In<sub>x</sub>Al<sub>1−x</sub>Sb (x = 0.1875)/AlSb heterojunction grown on In<sub>0.1875</sub>Al<sub>0.8125</sub>Sb(001); HSE06 with spin–orbit coupling; electron barrier from the first layer into the second -0.103 eV; hole barrier from the first layer into the second 0.041 eV; calculated first layer's gap 1.482 eV; calculated second layer's gap 1.420 eV
Amm2 BaTiO3(010) on I-43d Sc4C3(110); r²SCAN+rVV10; shortest distance across 1.92 Å
interface between crystalline TiAlN<sub>2</sub> and amorphous HfO<sub>2</sub>, with 2 interfacial O atoms per nm²; r²SCAN (remark: a learned potential made the glass; this method failed its lab check); effective work function 3.952 eV
amorphous SiO<sub>2</sub>/largely crystalline HfO<sub>2</sub> stack with an Ta–Y oxide layer (50% Ta, 50% Y) at a total cation areal density of 3.6×10¹⁴ cm⁻²; r²SCAN (remark: a learned potential made the glass; this method failed its lab check); threshold shift -0.130 V; added thickness 1.504 Å; energy per cation from its crystalline oxide 0.064 eV
PbTiO<sub>3</sub>/SrHf<sub>x</sub>Ge<sub>1−x</sub>O<sub>3</sub> (x = 0.75) heterojunction grown on SrTiO<sub>3</sub>(001); a dielectric-dependent hybrid with spin–orbit coupling (remark: this method failed a lab check: barrier for electrons); electron barrier from the first layer into the second 2.676 eV
Zn(0001) on ZrO2(001) (baddeleyite structure); r²SCAN+rVV10 with HSE06 band edges; electron barrier 0.76 eV
P42/nmc HfO2(101) on Fm-3m Pt(111), which rearranged; r²SCAN+rVV10 (remark: this method missed its lab check); static permittivity of the film's bulk crystal along the normal 66.3; electronic permittivity of the film's bulk crystal along the normal 4.78
substitutional P on the N site at the Pt(001)/GaN(0001) interface, 2D concentration of 1.42×10¹⁴ atoms per cm²; r²SCAN (remark: carriers limit the shift; a lone dopant may differ; an idealized interface; this method failed its lab check on Si and Ge); shift of the electron barrier (doped less clean) -1.06 eV
hexagonal NiSb(10-10)/rhombohedral AlF<sub>3</sub>(01-12) contact; r²SCAN+rVV10 with HSE06 band edges (remark: this method failed a lab check: a barrier's change between two metals on one substrate); electron barrier 3.21 eV; hole barrier 7.54 eV
c-BN(110) covered by TiSi; r²SCAN; interface energy 2.90 J/m²
Zn<sub>0.9375</sub>Cd<sub>0.0625</sub>Se<sub>0.1875</sub>Te<sub>0.8125</sub>/Hg<sub>0.375</sub>Cd<sub>0.625</sub>S<sub>0.625</sub>Se<sub>0.0625</sub>Te<sub>0.3125</sub> heterojunction grown on GaSb(001); HSE06 with spin–orbit coupling; electron barrier from the first layer into the second -1.300 eV; hole barrier from the first layer into the second 0.279 eV; calculated first layer's gap 1.730 eV; calculated second layer's gap 0.709 eV
orthorhombic NiSb<sub>2</sub>(010)/tetragonal Sr<sub>2</sub>ZnN<sub>2</sub>(001); r²SCAN+rVV10; shortest distance across 2.12 Å; interface dipole 3.37 eV